zinc-blende InP [F-43m], P on In's site next to Sn on In's site, charge +1, Cs symmetry
functional: DFT (r2SCAN)
⟨d(P–P)⟩ over 3 P neighbors of the defect P (64-site cell, single k-point): 2.257 Å
net spin magnetic moment: 0 Bohr magnetons